Simulation summary

BEEF-vdW on rev-vdW-DF2 geometries run on bare Al(111), ordered monolayer of the alkyne C20H38 (R-C≡CH → RCC* + ½ H2, R = octadecyl), 3.63 molecules per nm², 1 per cell (remark: not checked against measurements; a thicker slab binds a little more weakly) finished: reaction energy per molecule relative to the uncoated surface and gas-phase molecules (negative = favorable) = -1.66 eV
r2SCAN on HSE06 geometries run on beta-silicon nitride (space group No. 176), silicon-on-nitrogen antisite complexed with a substitutional oxygen impurity at the nitrogen site, charge -1, spin 1/2, on the N site with 3 Si at a mean 1.74 Å and the N site with 3 Si at a mean 1.74 Å, about C1 symmetry, nucleus: N with 3 Si at 1.72 to 1.78 Å, 1.78 Å from the atom with the most spin finished: quadrupolar coupling constant CQ for nitrogen-14 = -2.18 MHz, Voronoi spin population of the atom = 0.039 electrons
G0W0@ωB97X-D3(BJ)//ωB97X-D3(BJ) run on gaseous RhCp, name: (cyclopentadienyl)rhodium (remark: not checked against measurements) finished: IE of occupied level 1, numbered from the top with degenerate levels merged = 6.7 eV, IE of occupied level 2, numbered from the top with degenerate levels merged = 7.5 eV, IE of occupied level 3, numbered from the top with degenerate levels merged = 8.0 eV, IE of occupied level 4, numbered from the top with degenerate levels merged = 8.4 eV, IE of occupied level 5, numbered from the top with degenerate levels merged = 8.7 eV, IE of occupied level 6, numbered from the top with degenerate levels merged = 9.1 eV
r2SCAN run on amorphous oxide with a metal composition of In:Ga:Zn = 2:1:3, O atom (bonded to 2 Ga and 1 Zn; 3.74 Å from the defect) at an O vacancy (charge +2; the missing O was bonded to 2 In and 2 Zn; nearest metals In at 2.4 Å, In at 2.4 Å, Zn at 2.6 Å, Zn at 3.4 Å and Zn at 3.5 Å) (remark: such values missed their lab check; a learned potential made the glass) finished: ¹⁷O quadrupole coupling C_Q (eQV_zz/h) = -4.18 MHz, asymmetry parameter of the nuclear quadrupole interaction = 0.75
r2SCAN run on diffusion of the pair of substitutional Si and a vacancy on Ni sites along the Σ5 (310)[001] symmetric tilt grain boundary in CsCl-type NiAl (remark: not checked against measurements; the defect's lowest form includes an antisite, and might come apart) finished: point-defect segregation energy from bulk NiAl (negative if exothermic) = -1.55 eV
HSE06 run on C dangling bond (backed by three C, a C on a Si site of the top layer) with added S near the interface of SiO2 on the polar faces of 4H-SiC (model 4), 1.1 Å from the SiO2/4H-SiC(0001) Si-face interface (interface 1), on the 4H-SiC side (remark: one site in one model; the site was built around H, so may be tight; a lower structure may be missing; a nearby site is lower; a lower state of another sort isn't counted; its depth differs with its charge; not checked against measurements) finished: S binding energy at fixed charge state q = +1 (free-atom reference, positive = bound) = 0.57 eV, energy required to remove the bound S as a free atom when the Fermi level lies at the 4H-SiC valence band maximum (VBM) = 0.57 eV
DLPNO-CCSD(T)/CBS//B3LYP-D4 plus ωB97M-V/SMD solvation run on the aqueous cleavage of the Si-N bond of SiF3-N(CH3)2 (a cluster model of SiCN) by HF, 3 further explicit waters, etchant at 1 mol/L, associative path (remark: this method missed its lab check; no saddle was found, so a constrained structure stands in for it) finished: free energy of the Si–N bond-breaking transition state TS4 relative to the isolated reactants at 25 °C = -17.5 kJ mol⁻¹
LDA on PBEsol geometries run on Ta (space group Im-3m), randomly placed Ru atoms on Ta sites, 12.0 per 100 lattice sites finished: Fermi-level DOS per atom = 0.94 states/(eV atom)
r2SCAN ΔSCF run on TiN(001)/a-HfO2/TiN(001) MIM structure, Ti atom (bonded to 6 N at 2.08 to 2.22 Å; bonded to the added N; in the electrode's outer plane) at interstitial N (2.2 Å into the amorphous HfO2 from the electrode's outer plane) in a stack (remark: atoms' shifts narrowly missed their lab check; one small model of the interface; the stack has a lower, rebuilt form; includes a wider rearrangement of the stack) finished: Ti 2p3/2 XPS peak position in binding energy (EF = 0, calibrated to one measured peak) = 455.50 eV, ΔEB(Ti 2p) relative to the electrode-interior average without the defect = 0.32 eV
HSE06-D3(BJ)//r2SCAN+rVV10 run on bare GaAs(110), reaction AsH3(g) → AsH2* + H* (dissociative adsorption; AsH2 goes to the Ga atom and H to the As atom) at two top atoms that face each other across a trough (bare Ga and bare As), lateral cell area of 1.35 nm² (remark: not checked against measurements) finished: E_ads of the unreacted molecule (negative = bound) = -0.84 eV, product energy referenced to the separated reactants = -0.61 eV
DD-PBE0 on r2SCAN geometries run on an extra Mg atom in amorphous Na2Si2O5, charge 0, mean over cells' lowest sites (remark: not checked against measurements; a learned potential made the glass) finished: solution energy relative to a free Mg atom = -1.47 eV
r2SCAN+rVV10 run on a shorted capacitor of polar (Pca21) Hf0.5Zr0.5O2 (111) between Ru(0001) electrodes, 6 cation planes thick, ordered alloy, hcp Ru strained to fit the film, abrupt single-domain model, polarization counted from cubic fluorite, with Mg in place of all the outermost cations and 1 O removed for each outermost cation at its top interface, polarized toward the top interface, at the interface that the polarization points toward (remark: not checked against measurements; the film reconstructed here) finished: O(film)–Ru(electrode) contacts per unit interface area = 2.2 per nm², shortest O(film)–Ru(electrode) distance = 2.11 Å, average O–Ru contact length (O in the film, Ru in the electrode) = 2.11 Å, Mg(film)–Ru(electrode) contacts per unit interface area = 24.3 per nm², shortest Mg(film)–Ru(electrode) distance = 2.70 Å, average Mg–Ru contact length (Mg in the film, Ru in the electrode) = 3.10 Å
HSE06 run on ordered Ga0.75Al0.25P (space group No. 215), substitutional fluorine impurity at the phosphorus site, alloy with an ordered atomic arrangement (remark: a charge may not be stable) finished: minimum stable charge state = -2 e
HSE06 + one-dimensional multiphonon theory run on zirconium silicate (ZrSiO4) (space group No. 141), substitutional nitrogen impurity at the oxygen site, net spin moment: 1 μB for charge +2, 0 μB for charge +1, metastable defect configuration for charge +1 (remark: one charge is never the lowest (negative U); the same atoms are lower as another defect; such values missed their lab check badly, and real capture can be far faster) finished: direct multiphonon-emission cross section for valence-band hole capture at 300 K, q = +1 = 2e-18 cm², direct multiphonon-emission cross section for valence-band hole capture at 150 K, q = +1 = 1.6e-19 cm², direct multiphonon-emission cross section for valence-band hole capture at 450 K, q = +1 = 6.1e-18 cm², hole trapping coefficient at 300 K via direct multiphonon emission, trap charge state +1 prior to capture = 1.2e-11 cm³/s, Ea of the hole-capture cross-section σp(T) around 300 K (initial charge state q = +1) = 0.08 eV
LAK on r2SCAN geometries run on amorphous gallium zinc oxide with an atomic Ga:Zn ratio of 1:2, Zn atom (neighbours O at 2.00, 2.13 and 2.14 Å; H at 1.65 Å; nearest metal Zn at 2.81 Å; 1.65 Å from the defect) at an O vacancy holding one H (charge 0; as H on metal; the missing O was bonded to 1 Ga and 2 Zn; nearest metals Zn at 1.7 Å, Ga at 1.9 Å, Zn at 2.3 Å, Zn at 3.2 Å and Zn at 3.4 Å) (remark: not checked against measurements; a learned potential made the glass; it may ionize in a larger cell; the isotropic part lacks core polarization; this form is never the stable one in HSE06) finished: zinc-67 isotropic hyperfine constant = -9.8 MHz, ⁶⁷Zn hyperfine coupling Axx (smallest-magnitude principal value) = -1.2 MHz, intermediate-magnitude principal value of the ⁶⁷Zn hyperfine tensor = -11.4 MHz, largest-magnitude principal value of the ⁶⁷Zn hyperfine tensor = -16.9 MHz
r2SCAN run on amorphous oxide with a metal composition of In:Ga:Zn = 3:1:1, In atom (with a share of the trapped electrons; neighbours O at 2.11, 2.16, 2.16 and 2.20 Å; nearest metal Zn at 2.58 Å; 2.67 Å from the defect) at interstitial H (charge -1; as a hydroxyl; nearest metals Ga at 2.5 Å, In at 2.6 Å, In at 2.7 Å, Zn at 2.8 Å and In at 2.8 Å) (remark: a learned potential made the glass; it may ionize in a larger cell; metals trap two of the electrons, and in HSE06 such forms are almost never as stable as charge +1) finished: additional s electron count in the atom's sphere compared with its defect-free value = 0.14